Within PBEsol on HSE06 bands with spin–orbit coupling, WSTe [P-3m1] (+1.6% biaxial strain in the (0001) plane) is found to have an orientation-averaged electron mobility at 300 K of 68.58 cm² V⁻¹ s⁻¹, a mean electron mobility in the plane of strain at 300 K of 98.18 cm² V⁻¹ s⁻¹, an electron mobility perpendicular to the strained plane at 300 K of 9.374 cm² V⁻¹ s⁻¹, a hole mobility μ<sub>h</sub> at 300 K (averaged over directions) of 178.8 cm² V⁻¹ s⁻¹, a μ<sub>h</sub> (strain-plane average, 300 K) of 266.4 cm² V⁻¹ s⁻¹ and a μ<sub>h</sub>,⊥ (⊥ to strained plane, T = 300 K) of 3.764 cm² V⁻¹ s⁻¹.

Within PBEsol on HSE06 bands with spin–orbit coupling, B2PAs [I-42d] (-0.8% biaxial strain in the (100) plane) is found to have an orientation-averaged electron mobility at 300 K of 1812 cm² V⁻¹ s⁻¹, a mean electron mobility in the plane of strain at 300 K of 1448 cm² V⁻¹ s⁻¹, an electron mobility perpendicular to the strained plane at 300 K of 2541 cm² V⁻¹ s⁻¹, a hole mobility μ<sub>h</sub> at 300 K (averaged over directions) of 2073 cm² V⁻¹ s⁻¹, a μ<sub>h</sub> (strain-plane average, 300 K) of 1881 cm² V⁻¹ s⁻¹ and a μ<sub>h</sub>,⊥ (⊥ to strained plane, T = 300 K) of 2457 cm² V⁻¹ s⁻¹.